Within r²SCAN+U+rVV10, MnIF (space group #14) is found to have a Vzz(Mn) of -3.10 ×10²¹ V/m², a Mn quadrupolar asymmetry parameter ηQ of 0.70, a magnitude of CQ(Mn) of 24.8 MHz, a highest-frequency Mn NQR line of 6.88 MHz, a Vzz(I) of -6.80 ×10²¹ V/m² and an I quadrupolar asymmetry parameter ηQ of 0.81. Within r²SCAN+U, CrPrTeO₆ (space group #163) is found to have a Vzz(O) of 9.61 ×10²¹ V/m², an O quadrupolar asymmetry parameter ηQ of 0.59, a magnitude of CQ(O) of 5.95 MHz and a highest-frequency O NQR line of 1.68 MHz. ZnF₂ (zinc fluoride) (space group #137) was studied in r2SCAN, where its Vzz(Zn) equals 4.96 ×10²¹ V/m², its Zn quadrupolar asymmetry parameter ηQ equals 0.00, its magnitude of CQ(Zn) equals 14.6 MHz, its highest-frequency Zn NQR line equals 4.39 MHz, its Vzz(F) equals 7.60 ×10²¹ V/m² and its F quadrupolar asymmetry parameter ηQ equals 0.50. AgPb(BF4)F2 (space group P1) was studied in r²SCAN+rVV10, where its Vzz(Ag) equals -11.3 ×10²¹ V/m², its Ag quadrupolar asymmetry parameter ηQ equals 0.44, its Vzz(Pb) equals 19.7 ×10²¹ V/m², its Pb quadrupolar asymmetry parameter ηQ equals 0.08, its Vzz(B) equals -0.035 ×10²¹ V/m² and its B quadrupolar asymmetry parameter ηQ equals 0.49. Within r2SCAN, AgCuSr₂ (space group #38) is found to have a Vzz(Cu) of 2.69 ×10²¹ V/m², a Cu quadrupolar asymmetry parameter ηQ of 0.95, a magnitude of CQ(Cu) of 14.3 MHz, a highest-frequency Cu NQR line of 8.15 MHz, a Vzz(Ag) of 6.01 ×10²¹ V/m² and an Ag quadrupolar asymmetry parameter ηQ of 0.83. Within r2SCAN, GaZnRh₃Ca (space group #187) is found to have a Vzz(Zn) of -7.56 ×10²¹ V/m², a Zn quadrupolar asymmetry parameter ηQ of 0.00, a magnitude of CQ(Zn) of 22.3 MHz, a highest-frequency Zn NQR line of 6.69 MHz, a Vzz(Ga) of -9.85 ×10²¹ V/m² and a Ga quadrupolar asymmetry parameter ηQ of 0.00. Within r²SCAN+rVV10, NpRbCsS₃ (space group #15) is found to have a Vzz(Cs) of -4.30 ×10²¹ V/m², a Cs quadrupolar asymmetry parameter ηQ of 0.46, a magnitude of CQ(Cs) of 0.357 MHz, a highest-frequency Cs NQR line of 0.075 MHz, a Vzz(Rb) of 3.93 ×10²¹ V/m² and a Rb quadrupolar asymmetry parameter ηQ of 0.58. Within r2SCAN, Hf2FeAl3 (space group R-3m) is found to have a Vzz(Hf) of 1.83 ×10²¹ V/m², a Hf quadrupolar asymmetry parameter ηQ of 0.00, a magnitude of CQ(Hf) of 149 MHz, a highest-frequency Hf NQR line of 31.9 MHz, a Vzz(Fe) of 2.86 ×10²¹ V/m² and a Fe quadrupolar asymmetry parameter ηQ of 0.00. Cu₂GdGe₂ (space group #139) was studied in r2SCAN, where its Vzz(Gd) equals 2.80 ×10²¹ V/m², its Gd quadrupolar asymmetry parameter ηQ equals 0.00, its magnitude of CQ(Gd) equals 86.1 MHz, its highest-frequency Gd NQR line equals 43.0 MHz, its Vzz(Cu) equals -1.02 ×10²¹ V/m² and its Cu quadrupolar asymmetry parameter ηQ equals 0.02. Within r²SCAN+rVV10, Au₂BaAsSe₄ (space group #23) is found to have a Vzz(Ba) of -5.84 ×10²¹ V/m², a Ba quadrupolar asymmetry parameter ηQ of 0.90, a magnitude of CQ(Ba) of 33.4 MHz, a highest-frequency Ba NQR line of 18.8 MHz, a Vzz(As) of -1.14 ×10²¹ V/m² and an As quadrupolar asymmetry parameter ηQ of 0.64. Rb2HfBr4F2 (space group C2/m) was studied in r²SCAN+rVV10, where its Vzz(Rb) equals 2.56 ×10²¹ V/m², its Rb quadrupolar asymmetry parameter ηQ equals 0.75, its magnitude of CQ(Rb) equals 8.26 MHz, its highest-frequency Rb NQR line equals 4.50 MHz, its Vzz(Hf) equals -47.8 ×10²¹ V/m² and its Hf quadrupolar asymmetry parameter ηQ equals 0.03. Within r2SCAN, PdNb₃ (space group #65) is found to have a Vzz(Pd) of -5.16 ×10²¹ V/m², a Pd quadrupolar asymmetry parameter ηQ of 0.29, a magnitude of CQ(Pd) of 82.3 MHz and a highest-frequency Pd NQR line of 24.3 MHz. TaTi₃N₂ (space group #63) was studied in r2SCAN, where its Vzz(Ta) equals 26.0 ×10²¹ V/m², its Ta quadrupolar asymmetry parameter ηQ equals 0.68, its magnitude of CQ(Ta) equals 1992 MHz and its highest-frequency Ta NQR line equals 406 MHz. Sn₃Ca₂O₈ (space group #12) was studied in r2SCAN, where its Vzz(Ca) equals -1.98 ×10²¹ V/m², its Ca quadrupolar asymmetry parameter ηQ equals 0.05, its magnitude of CQ(Ca) equals 1.96 MHz and its highest-frequency Ca NQR line equals 0.419 MHz. GaZn₆AuBa₂ (space group #12) was studied in r2SCAN, where its Vzz(Ba) equals -6.62 ×10²¹ V/m², its Ba quadrupolar asymmetry parameter ηQ equals 0.37, its magnitude of CQ(Ba) equals 37.8 MHz, its highest-frequency Ba NQR line equals 19.3 MHz, its Vzz(Ga) equals 1.80 ×10²¹ V/m² and its Ga quadrupolar asymmetry parameter ηQ equals 0.94. BaCdSbH (space group P4/nmm) was studied in r²SCAN+rVV10, where its Vzz(Ba) equals 7.26 ×10²¹ V/m², its Ba quadrupolar asymmetry parameter ηQ equals 0.00, its magnitude of CQ(Ba) equals 41.4 MHz, its highest-frequency Ba NQR line equals 20.7 MHz, its Vzz(Cd) equals -2.60 ×10²¹ V/m² and its Cd quadrupolar asymmetry parameter ηQ equals 0.00. Within r²SCAN+U, Cs2NpI4Cl2 (space group C2/m) is found to have a Vzz(Cs) of -1.55 ×10²¹ V/m², a Cs quadrupolar asymmetry parameter ηQ of 0.86, a magnitude of CQ(Cs) of 0.128 MHz, a highest-frequency Cs NQR line of 0.025 MHz, a Vzz(I) of 18.0 ×10²¹ V/m² and an I quadrupolar asymmetry parameter ηQ of 0.38. BiCaCsI₆ (space group #149) was studied in r²SCAN+rVV10, where its Vzz(Cs) equals -1.29 ×10²¹ V/m², its Cs quadrupolar asymmetry parameter ηQ equals 0.00, its magnitude of CQ(Cs) equals 0.107 MHz, its highest-frequency Cs NQR line equals 0.023 MHz, its Vzz(Ca) equals -0.118 ×10²¹ V/m² and its Ca quadrupolar asymmetry parameter ηQ equals 0.00. Cu₄BaO₄ (space group #125) was studied in r²SCAN+U, where its Vzz(Ba) equals -1.47 ×10²¹ V/m², its Ba quadrupolar asymmetry parameter ηQ equals 0.00, its magnitude of CQ(Ba) equals 8.41 MHz, its highest-frequency Ba NQR line equals 4.21 MHz, its Vzz(O) equals -8.69 ×10²¹ V/m² and its O quadrupolar asymmetry parameter ηQ equals 0.24. Sn₄TaTi (space group #140) was studied in r2SCAN, where its Vzz(Ti) equals -8.12 ×10²¹ V/m², its Ti quadrupolar asymmetry parameter ηQ equals 0.00, its magnitude of CQ(Ti) equals 48.5 MHz, its highest-frequency Ti NQR line equals 10.4 MHz, its Vzz(Ta) equals -13.7 ×10²¹ V/m² and its Ta quadrupolar asymmetry parameter ηQ equals 0.00. Within r²SCAN+rVV10, Ac₂YTl₃Te₆ (space group #12) is found to have a Vzz(Y) of 0.86 ×10²¹ V/m², an Y quadrupolar asymmetry parameter ηQ of 0.73, a Vzz(Ac) of 4.28 ×10²¹ V/m² and an Ac quadrupolar asymmetry parameter ηQ of 0.32. SnY₃Li₃S₈ (space group #166) was studied in r2SCAN, where its Vzz(Sn) equals -1.34 ×10²¹ V/m² and its Sn quadrupolar asymmetry parameter ηQ equals 0.00. Within r2SCAN, In₅ZnRh₆ (space group #65) is found to have a Vzz(Zn) of 0.30 ×10²¹ V/m², a Zn quadrupolar asymmetry parameter ηQ of 0.82, a magnitude of CQ(Zn) of 0.877 MHz and a highest-frequency Zn NQR line of 0.239 MHz. Al₂AuMgLa (space group #44) was studied in r2SCAN, where its Vzz(La) equals 9.09 ×10²¹ V/m², its La quadrupolar asymmetry parameter ηQ equals 0.14, its magnitude of CQ(La) equals 45.3 MHz, its highest-frequency La NQR line equals 9.68 MHz, its Vzz(Mg) equals 0.95 ×10²¹ V/m² and its Mg quadrupolar asymmetry parameter ηQ equals 0.80.